{"compound": "decomposition of adsorbed CHNC to adsorbed CH and adsorbed CN on the Ru(10-11) surface", "method": "rev-vdW-DF2", "N-C separation at the saddle point for the dissociating bond [Å]": 1.83, "magnitude of the imaginary vibrational wavenumber at the saddle point, slab kept rigid [cm-1]": 465, "net Bader charge on the adsorbate in the activated complex [e]": -1.05, "change in forward activation energy on including zero-point energy [eV]": -0.05}
{"compound": "the reaction CH2C(CH2)NC* → CH2CCH2* + CN* on Ni-terminated δ-Ni2Si(100) (axes b < a < c)", "method": "rev-vdW-DF2", "N-C separation at the saddle point for the dissociating bond [Å]": 2.20, "magnitude of the imaginary vibrational wavenumber at the saddle point, slab kept rigid [cm-1]": 349, "net Bader charge on the adsorbate in the activated complex [e]": -0.56, "change in forward activation energy on including zero-point energy [eV]": -0.11}